First-principles data

1. α-cristobalite SiO₂(101) slab bearing 4.9 single silanols (≡Si-OH) per square nanometer of surface, band of the O-H stretch of hydrogen-bonded OH bonded to Si (one mode per cell) at the reacting site before the step O-MoOCl3* + NH3 → O-MoOCl2(NH2)* + HCl (earlier: MoOCl4 binds at O-H and loses Cl as HCl), slab model with a cell area of 1.6 nm²: DFT (PBEsol) (remark: not checked against measurements) infrared intensity per cell for polarization perpendicular to the surface 190 km/mol
2. a-In–Ga–Zn–O with cation ratio In:Ga:Zn = 3:1:1, O atom (neighbours Ga at 1.84 Å (which has 4 O), Ga at 1.86 Å (4 O), In at 2.13 Å (5 O); 2.41 Å from the defect) at an O vacancy (charge +2; the missing O was bonded to 2 In and 1 Ga; nearest metals Ga at 2.1 Å, In at 2.2 Å, In at 2.3 Å, In at 3.1 Å and Zn at 3.4 Å): LAK on r2SCAN geometries (remark: such values missed their lab check; a learned potential made the glass) C_Q(¹⁷O) 4.85 MHz, asymmetry η_Q of the quadrupole coupling tensor 0.09
3. H/Ge(110) surface, H-covered everywhere but the reaction site, reaction SiCl3* + H* → SiCl2* + HCl(g) (elimination from an adsorbed fragment; the group's Cl leaves with the other site's H) at two bonded surface atoms (Ge-SiCl3 and Ge-H), 1.36 nm² simulation cell: rev-vdW-DF2//r2SCAN+rVV10 (remark: not checked against measurements; a state with two lone dangling bonds may have a lower, spin-polarized form; other bonds change too) reaction energy with products at infinite separation 2.14 eV, surface reaction energy excluding product desorption 1.67 eV, desorption energy of the gaseous product 0.47 eV
4. a-In-Zn-O (cation ratio In:Zn = 2:1), In atom (bonded to 6 O; 3.48 Å from the defect) at an O vacancy (charge 0; the missing O was bonded to 1 In and 2 Zn; nearest metals Zn at 1.7 Å, In at 1.8 Å, Zn at 2.4 Å, In at 3.5 Å and In at 3.5 Å): LAK on r2SCAN geometries (remark: such values missed their lab check, which had only other elements; a learned potential made the glass; includes a lasting rearrangement of the glass) ¹¹⁵In quadrupolar coupling constant C_Q -161 MHz
5. O-modified Al(110) (4.4 O nm⁻² added to the bare surface), recoil ejection of AlO from the surface, outward-normal kick to the whole AlO group incl. shared ligands, 1 Al-Al, 3 Al-O and 1 O-Al bonds to the surface, Al 0.94 Å below the highest atom, 0.90 nm² cell, 0 K, single trajectory at 11.85 eV recoil, departing fragment = kicked atoms plus ligands still attached, minus any that broke away: r2SCAN molecular dynamics magnetization inside the outgoing fragment's atomic spheres at 7.54 fs 0.00 μ_B, magnetization inside the outgoing fragment's atomic spheres at 16.08 fs 0.00 μ_B, magnetization inside the outgoing fragment's atomic spheres at 26.17 fs 0.13 μ_B, magnetization inside the outgoing fragment's atomic spheres at 40.06 fs 0.28 μ_B, magnetization inside the outgoing fragment's atomic spheres at 62.56 fs 0.00 μ_B, magnetization inside the outgoing fragment's atomic spheres at 83.57 fs 0.00 μ_B
6. single Zn adatom on θ-TaN(0001), with a full layer of NH in the places of the next N, without surface reaction: DFT (PBEsol) (remark: the same calculation in r2SCAN+rVV10 missed its lab check; an idealized termination) single-atom adsorption strength relative to the gas-phase atom (higher = more strongly bound) 0.13 eV
7. aqueous cleavage of the Si-H bond of Si-H at a corner of a ten-atom cage cut from silicon and capped with H, as on a (111) face (a cluster model of silicon) by HF2⁻ with NH4⁺, 3 additional explicit water molecules, 1 M preassociated etchant, direct pathway without adduct formation: B3LYP-D4/C-PCM (remark: this method missed its lab check) Gibbs free energy increase at 25 °C between the two points that define the ωB97M-V barrier 146.5 kJ/mol
8. ZrN (space group Fm-3m, #225), Bi replacing Zr (Bi_{Zr}): optB86b-vdW on r2SCAN geometries (remark: not checked against measurements) solution energy of Bi relative to bulk Bi and bulk Zr 7.35 eV
9. amorphous SiBCN (hydrogen content 8 at.%, cell composition Si₂₈B₂₄N₅₄C₈H₁₀), reaction Si-N + HBr → Si-Br + H-N of one molecule with one Si-N bond, at one 1.66 Å bond picked as typical, with the attacked Si bonded to 3 N and 1 C, and the leaving N to 1 B and 1 Si at an angle of 144° to the bond: PBE0-D3(BJ) on r2SCAN+rVV10 geometries (remark: the same calculation in r2SCAN+rVV10 missed its lab check on reaction energies; the glass is a bond-switching model; other bonds change too; this glass's gap and easiest reactions may be those of defects; the molecule splits at another bond first; the attacked bond doesn't fully break) net reaction energy E_rxn (reference: molecule in vacuum and empty glass matrix, negative values favorable) 2.13 eV
10. Si(100)-(2×1), with one H on each dimer atom, band of the bend of SiH bonded to three Si (2 modes per cell) at the reacting site before the step Si-H* + AlMe3 → Si-AlMe2* + CH4, 1.2 nm² cell: DFT (PBEsol) (remark: not checked against measurements) infrared intensity per cell for polarization perpendicular to the surface 0.1 km/mol
11. Ru(C2H5)Cp(CO)2 adsorbed on Ru(10-15) precovered with 4.1 C2H5 per nm², periodic surface cell of 1.69 square nanometres: rev-vdW-DF2 net atoms-in-molecules (AIM) charge of the adsorbate -0.98 e, adsorbate-induced work function change -0.31 eV, highest harmonic wavenumber of the adsorbate 3162 1/cm
12. polar orthorhombic HfO₂ (space group Pca2₁, #29), Mg–vacancy defect pair (Mg_{Hf}–V_{O}), charge -1, spin 1/2, on the O site with 3 Hf at a mean 2.10 Å, about C1 symmetry, nucleus: Hf with 6 O at 2.01 to 2.23 Å, 3.56 Å from the atom with the most spin: r2SCAN on HSE06 geometries (remark: the electron may be partly the host's own) integrated spin magnetization in the atom's Voronoi volume 0.203 electrons